Computed values

crystal & symmetry & case & method & mean outward shift of the defect site's first shell of neighbours [Å] & largest shift of a host atom [Å] \\
\hline
CuAu-I ordered InGaAs2 & P-4m2 & neutral As vacancy, under +1.5% of biaxial strain in the (001) plane, 32-atom cell & DFT (PBE) & -0.079 & 0.564 \\
ordered Ta$_{0.25}$Nb$_{0.75}$P & Pm, monoclinic & neutral Nb vacancy (V$_{\mathrm{Nb}}$) (site 2 of 3), 32-atom cell & DFT (PBE) & -0.488 & 1.367 \\